formula, space group, system, theory, aluminum-27 nuclear quadrupole coupling eQV_zz/h [MHz], Voronoi atomic spin population ρ [electrons]
wurtzite AlN, P63mc, "Ga on Al's site next to a vacancy of N, charge -2, spin 1/2, about Cs symmetry, nucleus: Al with 4 N at 1.88 to 1.91 Å, 3.32 Å from the atom with the most spin, mean of 2 alike", r²SCAN on HSE06 geometries, -2.99, 0.006